With PBEsol, we obtain for the band of the antisymmetric C-H stretch of CH3 bonded to N (mixed with the antisymmetric C-H stretch of CH3 bonded to Si; the lower in wavenumber of 2 such; one mode per cell) at the reacting site before the step O-H* + O-SiMe2(NMe2)* → (O)2SiMe2* + HNMe2 (earlier: SiMe2(NMe2)2 binds at O-H and loses NMe2 as HNMe2) on amorphous SiO2 with 4.1 OH per nm² (1.5 nm² cell) (remark: one small patch, and a learned potential made the glass) a mean length of the stretching bonds of 1.103 Å.

With PBEsol, we obtain for the band of the Si-Ge stretch of GeH3 bonded to Si (mixed with the motion of the slab's own bonds; one mode per cell) at the reacting site after the step GeH4(g) → GeH3* + H* (at the two atoms of one dimer (bare Si and bare Si)) on clean Si0.25Ge0.75(001)-2×1 (2.5 nm² supercell) (remark: the product may have lower forms) a mean length of the stretching bonds of 2.375 Å.

With PBEsol, we obtain for the band of the N-H stretch of hydrogen-bonded NH bonded to two Si (9 modes per cell) on β-Si3N4(0001) with OH and NH coverages of 6.0 and 6.0 nm⁻² (1.5 nm² supercell) a mean length of the stretching bonds of 1.038 Å.

Calculations on the band of the Mo-F stretch of F bonded to Mo (one mode per cell) at the reacting site after the step O-MoF5* + H2O → O-MoF4(OH)* + HF (earlier: MoF6 binds at O-H and loses F as HF) on (0001)-oriented α-Al2O3 with a hydroxylated surface (15.3 bridging OH sites/nm²) (1.4 nm² supercell) with r2SCAN+rVV10 (remark: the product may have lower forms) yield a mean length of the stretching bonds of 1.851 Å, a Cartesian force constant between the bond's two atoms (along the bond) of 23.0 eV/Å² and a share of the named motion in the band of 77 %.

Calculations on the band of the Si-P stretch of PH2 bonded to Si (mixed with the motion of the slab's own bonds; one mode per cell) at the reacting site after the step PH3(g) → PH2* + H* (at an adatom and the nearest rest atom (bare Si and bare Si)) on clean Si(111)-2×2 with adatoms (1.5 nm² supercell) with rev-vdW-DF2 (remark: the product may have lower forms) yield a mean length of the stretching bonds of 2.286 Å.

Calculations on the band of the Hf-O stretch of OH bonded to Hf (mixed with the motion of the slab's own bonds; one mode per cell) at the reacting site before the step O-H* + ZnEt2 → O-ZnEt* + C2H6 on hydroxylated (-111) face of monoclinic-phase HfO2 with singly coordinated OH at 2.3 nm⁻² and bridging OH at 2.3 nm⁻² (1.3 nm² supercell) with r2SCAN+rVV10 yield a mean length of the stretching bonds of 2.037 Å and a Cartesian force constant between the bond's two atoms (along the bond) of 12.6 eV/Å².

With PBEsol, we obtain for the band of the Ge-H stretch of GeH bonded to three Ge (one mode per cell) at the reacting site before the step Ge-H* + HfCl4 → Ge-Cl* + HfHCl3 on H–Ge(100)(2×1) with one Ge–H bond per dimer atom (1.3 nm² supercell) a mean length of the stretching bonds of 1.549 Å.

With PBEsol, we obtain for the band of the Si-H stretch of SiH bonded to two Ge and Si (one mode per cell) at the reacting site after the step GeH4(g) → GeH3* + H* (at the two atoms of one dimer (bare Si and bare Si)) on clean Si0.5Ge0.5(001)-2×1 (2.5 nm² supercell) (remark: the product may have lower forms) a mean length of the stretching bonds of 1.508 Å.

Calculations on the band of the antisymmetric Al-N stretch of NH bonded to three Al (mixed with the skeletal bend at NH bonded to three Al; one mode per cell) at the reacting site after the step N-H* + Hf(NEtMe)4 → N-Hf(NEtMe)3* + HNEtMe on AlN(10-10), with one NH2 on each top Al and one H on each top N (0.9 nm² cell) with PBEsol (remark: the product may have lower forms) yield a mean length of the stretching bonds of 1.890 Å.

Calculations on the band of the O-H stretch of weakly hydrogen-bonded OH bonded to three Mg (3 modes per cell) at the reacting site after the step O-H* + HfCl4 → O-HfCl3* + HCl on hydroxylated MgO(111), with 13.1 bridging OH per nm² (0.9 nm² supercell) with r2SCAN+rVV10 (remark: the product may have lower forms) yield a mean length of the stretching bonds of 0.964 Å, a Cartesian force constant between the bond's two atoms (along the bond) of 47.6 eV/Å² and a hydrogen-bond length from H to Cl of 2.26 Å.